Computed values

r2SCAN-D4//ωB97X-D3(BJ) gives the gas-phase EI fragmentation pathway HfCl4(PH3) + e⁻ → HfCl3(PH3) + Cl⁺ + 2e⁻ (remark: not checked against measurements) a 0 K thermochemical threshold energy of 18.08 eV.
LAK on r2SCAN geometries predicts that a Zn atom (bonded to 4 O at 1.92 to 2.03 Å) (the lower in coupling of 2 such) in amorphous In-Zn-O with In:Zn = 1:1 (defect-free quenched configuration #3) (remark: such values missed their lab check; a learned potential made the glass) has a QCC C_Q for Zn-67 of -12.6 MHz.
LAK on r2SCAN geometries predicts that an O atom (bonded to 1 Ga and 2 Zn at 1.83 to 1.99 Å) in amorphous indium gallium zinc oxide with an atomic ratio of In:Ga:Zn = 1:1:2 (defect-free quenched configuration #5) (remark: such values missed their lab check; a learned potential made the glass) has a ¹⁷O QCC (C_Q) of 5.02 MHz.
HSE06-D3(BJ)//r2SCAN+rVV10 gives the reaction Cl* + Si2H6 → SiH3* + SiH3Cl on Si(100)-(2×1) with two Cl per dimer, one on each dimer atom (in-plane cell area 1.18 nm²) (remark: not checked against measurements; the gaseous product is hardly bound there) a reaction energy to the adsorbed products, relative to the separated reactants of -0.31 eV.
scalar-relativistic Hartree-Fock gives a neutral Kr atom interacting with a neutral Tl atom in vacuum (lowest-energy state found, with respect to the isolated atoms) (remark: not checked against measurements; lacks spin-orbit coupling, which matters here) a V(r = 1.1 Å) of 172.4 eV, a V(r = 1.2 Å) of 115.3 eV, a V(r = 1.3 Å) of 78.74 eV, a V(r = 1.4 Å) of 54.69 eV, a V(r = 1.5 Å) of 38.46 eV and a V(r = 1.6 Å) of 27.31 eV.
r2SCAN gives an O atom (neighbours Ga at 1.87 Å (which has 4 O), Ga at 1.87 Å (4 O), In at 2.13 Å (4 O); 2.81 Å from the defect) at an O vacancy holding one H (charge +1; as H on metal; the missing O was bonded to 3 In and 1 Ga; nearest metals In at 2.2 Å, Ga at 2.3 Å, In at 2.3 Å, In at 2.7 Å and Ga at 3.6 Å) in InGaZnO4 in the amorphous state (remark: not checked against measurements; a learned potential made the glass; without the cell's charged background, about 0.2 eV higher per unit of positive charge; with the core hole its sign may differ) an O 1s binding energy shift in the initial-state approximation, relative to the O mean in the pristine film of 0.35 eV and an initial-state oxygen 1s core-electron binding energy minus that of the same atom without the defect of 0.35 eV.
r2SCAN+rVV10 predicts that layered hexagonal (held flat) Al0.75Sc0.25N with B on 8.33% of the cation sites (stress-free, one quasi-random Al32Sc12B4N48 cell) (remark: not checked against measurements) has a relative energy (wurtzite phase = 0) of 157.8 meV per formula unit.
scalar-relativistic ωB97M-V predicts that a neutral Ba atom interacting with a neutral Ta atom in vacuum (lowest-lying state found, central collision (b = 0), energy in the centre-of-mass frame) (remark: not checked against measurements) has a minimum internuclear distance at a collision energy of 300 eV of 1.011 Å, a minimum internuclear distance at a collision energy of 1000 eV of 0.755 Å and a minimum internuclear distance at a collision energy of 3000 eV of 0.557 Å.
transition-state theory on rev-vdW-DF2//r2SCAN+rVV10 predicts that the reaction O-H* + Ru(tmm)(CO)3 → O-Ru(CO)3(tmm·H)* (Ru(tmm)(CO)3 = tricarbonyl(trimethylenemethane)ruthenium) at a full inhibitor layer of butylphosphonic acid (bound by BuPO3H2 + OH* → PC4H10O3* + H2O; 3.4 per nm²), less one molecule per cell, on a-TiO2 with an OH site density of 4.1 sites/nm² (A = 1.46 nm², P = 10 Pa) (remark: not checked against measurements; a higher saddle may lie on the way; a lower path may exist; from a constrained structure, not a true saddle; one patch of a glass that a learned potential made; the reference layer relaxed to a lower form; with estimated vibrations) has a log10 of the forward rate constant from the adsorbed state (s⁻¹) at 250 °C of -13.5.
ωB97X-D3(BJ) predicts that gaseous WOF4(OMe2) (name: (dimethyl ether)tetrafluorooxotungsten) has a maximum F-W-O angle of 101 degrees and a θ(O–W–O) of 179 degrees.
PBEsol ΔSCF on r2SCAN+rVV10 geometries predicts that a Hf atom (in Cl3Hf; bonded to 3 Cl, and to 2 O of the surface) of the adsorbed product of the step HfCl4 → HfCl3* + Cl* on clean (-111)-oriented monoclinic ZrO2 surface (at a coverage of 0.75/nm²) (remark: not checked against measurements; the product may have lower forms; less sure for a transition metal in a compound) has a Hf 4f7/2 core-level shift with respect to Hf bound to 4 Cl atoms in gaseous HfCl4 of -2.15 eV.
HISS predicts that Mg on Si's site in beta-Si3N4 (P63/m) (net spin 2 μB at charge 0 and 1 μB at charge -1) (remark: from an extrapolated curve; such values missed their lab check) has a Franck–Condon shift d_FC in charge state 0, from the geometry of charge state -1 of 0.88 eV and a dimensionless Huang–Rhys coupling constant S for the defect relaxing in charge state 0 from its charge -1 geometry of 12.
B2GP-PLYP-D3(BJ)//ωB97X-D3(BJ) predicts that the gas-phase dissociative electron attachment e⁻ + HfCl3(acac) → HfCl3 + acac⁻ (acac: acetylacetonato) (remark: not checked against measurements) has a 0 K thermochemical threshold energy of 2.99 eV.
harmonic transition-state theory on rev-vdW-DF2 predicts that the elementary step N2* → 2N* on Ir(111) with a F precoverage of 13.6 × 10¹⁴ atoms/cm² (slab cell with a surface area of 1.03 nm²) (remark: this method missed its lab check on clean surfaces' barriers; the barrier may be too high, as the path starts above the reactants' lowest state) has a log10(k_f/s⁻¹) at 200 °C of -26.6, a log10(k_f/s⁻¹) at 300 °C of -19.8, a log10(k_f/s⁻¹) at 400 °C of -15.0, a log₁₀(k_−1/s⁻¹), reverse step, per site with θ = 1 for each reacting adsorbate, T = 300 °C of 4.2 and a log10(reaction probability per collision from the gas) at 300 °C, site blocking by the layer ignored of -27.3.
rev-vdW-DF2//r2SCAN+rVV10 predicts that the reaction Ni* + BF3(g) → [1 B in Ni's place, with 1 F adsorbed]* + NiF2(g) at a top Ni atom (originally bonded to 5 O) on clean NiO(100) (1.38 nm² slab cell) (remark: not checked against measurements) has a reaction energy ΔE of the surface conversion of 2.28 eV.
PBE0-D3(BJ) predicts that the gas-phase reaction YCp3 + NH3 → YCp2(NH2) + CpH has an imaginary frequency of the transition state (absolute value) of 691 cm⁻¹, a d(N-H) of the breaking bond in the transition state of 1.586 Å, a d(Y-C) of the breaking bond in the transition state of 3.662 Å, a d_TS(C-H), forming bond of 1.257 Å and a d_TS(Y-N), forming bond of 2.257 Å.